Simulation summary

According to r2SCAN on HSE06 geometries, an Al atom occupying an Y lattice site (Al_Y) in cubic Y₂O₃ (charge +1, spin 1/2, on the Y site with 6 O at a mean 2.28 Å, about C1 symmetry, nucleus: Y with 6 O at 2.23 to 2.40 Å, 2.34 Å from the atom with the most spin) (remark: the isotropic part lacks core polarization) has an isotropic part of the ⁸⁹Y hyperfine tensor of 5.33 MHz and an Y-89 axial HFCC b (A∥ = a_iso + 2b) of -0.18 MHz.
At the PBEsol on HSE06 geometries level, Y on La's site next to Y on La's site in hexagonal La2O3 (P-3m1) (charge -1, spin 1/2, about C1 symmetry, nucleus: Y with 7 O at 2.23 to 2.78 Å, part of the defect, 7.2 Å from the atom with the most spin) (remark: the defect's images may have set the spin's place; the isotropic part lacks core polarization) shows an isotropic part of the ⁸⁹Y hyperfine tensor of 0.11 MHz and an Y-89 axial HFCC b (A∥ = a_iso + 2b) of 0.02 MHz.
According to PBEsol on HSE06 geometries, an Y–Ta defect pair (Y_Zr–Ta_Hf) in Hf1 O4 Zr1 (Pc) (polar orthorhombic phase, Hf and Zr in alternate (001) planes, charge -1, spin 1/2, about C1 symmetry, nucleus: Y with 7 O at 2.19 to 2.37 Å, part of the defect, 3.71 Å from the atom with the most spin) (remark: hardly checked against measurements for such a metal; the isotropic part lacks core polarization) has an isotropic part of the ⁸⁹Y hyperfine tensor of -0.10 MHz and an Y-89 axial HFCC b (A∥ = a_iso + 2b) of -0.10 MHz.
At the PBEsol on HSE06 geometries level, a H–Y defect pair (Hᵢ–Y_Hf) in Hf1 O2 (Pca2₁) (charge +1, spin 1/2, about C1 symmetry, nucleus: Y with 8 O at 2.14 to 3.06 Å and 1 H at 2.75 Å, part of the defect, 2.39 Å from the atom with the most spin) (remark: the electron may be partly the host's own; the isotropic part lacks core polarization) shows an isotropic part of the ⁸⁹Y hyperfine tensor of 0.97 MHz and an Y-89 axial HFCC b (A∥ = a_iso + 2b) of -0.53 MHz.